With HSE, we obtain for a sulfur dopant on a nitrogen site complexed with a manganese dopant on a gallium site in wurtzite GaN (charge +1, spin 2, about Cs symmetry, nucleus: Ga with 4 N at 1.94 to 1.96 Å, 3.29 Å from the atom with the most spin, mean of 2 alike) (remark: the isotropic part lacks core polarization) a gallium-69 contact hyperfine constant of 17.5 MHz and a Ga-69 dipolar hyperfine constant A_dip (A∥ = A_iso + 2A_dip) of 0.98 MHz.

Calculations on Al on Ga's site next to Li on Ga's site in beta-Ga2O3 (space group C2/m) (charge -1, spin 1/2, on the Ga site with 4 O at a mean 1.84 Å and the Ga site with 6 O at a mean 2.00 Å, about C1 symmetry, nucleus: Ga with 6 O at 1.92 to 2.09 Å, 2.01 Å from the atom with the most spin) with HSE (remark: the isotropic part lacks core polarization) yield a gallium-69 contact hyperfine constant of -67.8 MHz and a Ga-69 dipolar hyperfine constant A_dip (A∥ = A_iso + 2A_dip) of -0.91 MHz.

With DD-PBE0 on HSE06 geometries, we obtain for a gallium-site vacancy complexed with a boron dopant on a gallium site in zinc-blende GaAs (charge 0, spin 3/2, about Cs symmetry, nucleus: Ga with 4 As at 2.44 to 2.49 Å, 2.49 Å from the atom with the most spin, mean of 2 alike) (remark: the ground state is unsure; the isotropic part lacks core polarization) a gallium-69 contact hyperfine constant of -13.8 MHz and a Ga-69 dipolar hyperfine constant A_dip (A∥ = A_iso + 2A_dip) of 1.62 MHz.